DFT results

MACE-MPA-0 (machine-learned potential) run on Y₂Pd₆Sb₃ (space group P-62m) finished: volume = 21 Å³ per atom
GGA-PBEsol run on Ti3Ta2Al2C3 (space group R-3m), neutral Al-on-Ti antisite (6-fold site), 40-atom cell, from the pure elements finished: defect formation energy = 2.9 eV
GGA-PBEsol run on Ta₄Ga₂C, thin film exposing the (100) face, thickness t ≈ 7 Å (ordered-cell indices), Zr substitution at the outermost Ta sites finished: mean distance to the nearest neighbour = 2.265 Å, height between the outermost atoms = 5.896 Å, distance from a replaced site to the nearest atom of the rest of the film = 2.175 Å
HSE run on vacancy-ordered double perovskite Cs₂TeBr₆ (111) surface, 18.8 Å thick film finished: calculated smallest direct gap = 2.955 eV
BEEF-vdW run on InGaSb₂ (space group R3m), lead-for-indium substitution (PbIn) (site 2 of 2), substitution level 1/8 (remark: doubtful: it includes the strain energy of another functional's geometry) finished: substitution energy = 0.8 eV
r2SCAN+rVV10 run on Ba3InSe4Cl (space group I4/mcm), neutral Ba vacancy (14-fold site), 36-atom cell finished: net spin moment of the cell = 1.928 μB, largest spin moment on one atom = 0.119 μB
HSE run on langasite-type Ba₃Fe₃Si₂TaO₁₄, neutral interstitial iron (Feᵢ), 46-site supercell (remark: not the ground state) finished: net spin moment of the cell = 32 μB, largest spin moment on one atom = 4.010 μB
r²SCAN run on Ba₂S (space group P4/nmm), selenium-for-sulfur substitution (SeS), substitution level 1/8 finished: density of states within about 0.4 eV of the Fermi level = 0.766 states/eV per atom
r²SCAN run on In₂GaAl₃N₆ (space group Pm), neutral missing nitrogen atom (VN) (site 2 of 6), supercell size: 24 atoms, reference: pure elements finished: defect formation energy = 3.5 eV
GGA-PBEsol run on LuSeO₃Cl (010) surface (space group Pnma), 6.8 Å thick film finished: electron affinity = 2.9 eV
PBEsol+D3(BJ) run on Au₃Ag₁₂Cu (space group P4/mmm), lead-for-silver substitution (PbAg) (site 1 of 5), substitution level 1/24 (remark: doubtful: it includes the strain energy of another functional's geometry) finished: substitution energy = 0.4 eV
HSE run on CoNi₃Cu₂Al₆ (space group Amm2), neutral copper-on-nickel antisite (CuNi) (site 1 of 3), 24-site supercell (remark: doubtful) finished: net spin moment of the cell = 2.429 μB, largest spin moment on one atom = 1.368 μB
LDA run on Na₂CoS₂ (space group Ibam), antimony-for-sulfur substitution (SbS), substitution level 1/12 (remark: doubtful: it includes the strain energy of another functional's geometry) finished: substitution energy = 1.9 eV
PET-OMat-S (machine-learned potential) run on Pb2Sn4Zn2SeS7 (space group P1) finished: energy of formation = -0.5 eV per atom
GGA-PBEsol run on In2Al3P5 (space group R3m) finished: elastic constant C13 = 43.21 GPa, elastic constant C33 = 149.9 GPa, elastic constant C44 = 34.20 GPa, Poisson's ratio (Hill average) = 0.284, Vickers hardness (empirical estimate) = 5.925 GPa, longitudinal speed of sound in a polycrystal = 6.133 km/s
r2SCAN+rVV10 run on B2 OsAl finished: density of states within about 0.2 eV of the Fermi level = 0.615 states/eV per atom, mean Fermi velocity = 7.289 10⁵ m/s